First-principles data

La2TaNbO8 (lanthanum tantalum niobium oxide) [P2, #3] by DFT (r2SCAN) => mh* (harmonic average over directions) 1.932 mₑ
Bi2ScSbSe2Te4, sheet by DFT-PBE => theoretical lowest direct bandgap 1.137 eV
SrBaDySbO6 [F-43m] by SevenNet-0 (machine-learned potential) => volume 15 A^3/atom
InS6Sb3 [R3m, #160] by vdW-DF-C09 => mh* (harmonic average over directions) 0.739 mₑ
Sc2GaAlN4 [Imm2] by DFT (r2SCAN) => mh* (harmonic average over directions) 0.368 mₑ
GaBAs2 [R3m] by HSE06@PBE => theoretical band gap Eg 0.9 eV
AlInPSb [P-4m2, #115] by DFT-PBE (remark: doubtful: the gap is so narrow that the bands may be inverted) => me* 0.05 mₑ
La2FeAlO6 (lanthanum iron aluminum oxide) [P4/mmm, #123] by DFT-PBEsol (remark: doubtful: it includes the strain energy of another functional's geometry) => heat of formation -2.9 eV atom⁻¹
double perovskite Ba2CaO6Os, ε_biax = +2.25% in the (111) plane by DFT (r2SCAN) => electronic density of states near the Fermi level (within about 0.2 eV) 0.444 states/eV per atom, spin polarization around the Fermi energy 100 %, highest spin magnetic moment among all atomic sites 0.960 μ_B
GeO6SnZn2 [R3, #146], at 4 GPa by DFT-PBE => volume 11 A^3/atom
AgCu5Sn2 intermetallic [Pmm2, #25], ε_biax = +1.6% in the (001) plane by DFT-PBEsol => electronic density of states near the Fermi level (within about 0.2 eV) 0.246 states/eV per atom, average in-plane stress (tensile positive) 2.433 GPa
RhCu intermetallic [Cmmm, #65] by PET-OMat-S (machine-learned potential) => volume 13 A^3/atom
cubic perovskite BiAlO3 [Pm-3m] by MACE-MPA-0+D3(BJ) (machine-learned potential) => volume 11 A^3/atom
CGe3 [P-6m2, #187] by DFT-PBEsol => electronic density of states near the Fermi level (within about 0.2 eV) 0.241 states/eV per atom
Ga2AlAs3 (gallium aluminum arsenide) [P3m1, #156], using the In2AlAs3 cell parameters by PET-OMat-S (machine-learned potential) => second-order elastic constant C44 30.41 GPa, polycrystalline Poisson's ratio ν (Hill average) 0.077, polycrystalline longitudinal sound velocity 4.287 km/s, shear sound speed (polycrystalline) 2.903 km/s, ΘD (elastic) 312.4 K
MnRuAs (manganese ruthenium arsenide) [P-62m, #189] by DFT-PBEsol => theoretical band gap Eg 0.0 eV